Q: What does HSE06 + spin-orbit coupling give for holes in CaSnO₃ [Imma, orthorhombic]?
A: The Seebeck coefficient at 600 K and a carrier concentration of 1e+18 cm⁻³ is 790 μV/K, the Seebeck coefficient at 600 K and a carrier concentration of 1e+19 cm⁻³ is 592 μV/K, the Seebeck coefficient at 600 K and a carrier concentration of 1e+20 cm⁻³ is 396 μV/K and the Seebeck coefficient at 600 K and a carrier concentration of 1e+21 cm⁻³ is 219 μV/K.

Task: estimate the r²SCAN result for Co₃Ru [P-6m2, hexagonal].
Answer: mean CLTE (100 K) 8.7 10⁻⁶/K, mean CLTE (200 K) 12.8 10⁻⁶/K, mean CLTE (300 K) 13.9 10⁻⁶/K, mean CLTE (400 K) 14.3 10⁻⁶/K, mean CLTE (500 K) 14.6 10⁻⁶/K and mean CLTE (700 K) 14.8 10⁻⁶/K